Formula & Case & Method & Remark & Position of the +1/0 charge transition level relative to the valence-band maximum of 4H-SiC [eV] & (+1/0) level below E$_C$ of 4H-SiC [eV] & Fermi level above the amorphous SiO$_2$ VBM at which charge states +1 and 0 have equal formation energy [eV] & Energy from the +1/0 transition level up to the amorphous SiO$_2$ CBM [eV] \\
\hline
near-interface C interstitial in nitrided SiO$_2$/4H-SiC on the polar faces & 0.6 Å into the amorphous SiO2 from interface 2, the C face, (000-1), of 4H-SiC against nitrided SiO2, bonded to 1 N + 1 O + 1 Si at charge +2, bonded to 1 N + 1 O + 2 Si at charge -2 & HSE06 & one site in one model; one charge is only metastable; includes a wider rearrangement of the stack; its depth differs with its charge; this method missed its lab check & -0.58 & 3.72 & 1.69 & 5.78 \\